Compound & Symmetry & Method & Result \\
\hline
Ba2Zn4SnSi3 & P-4m2 & DFT (r2SCAN) & first-neighbor distance r(Zn–Si) 2.50 Å; first-neighbor distance r(Zn–Sn) 2.72 Å; first-neighbor distance r(Ba–Zn) 3.40 Å \\
Mn5Ir & Amm2, #38 & DFT (r2SCAN) & density of electronic states at ε_F 0.72 per eV per atom \\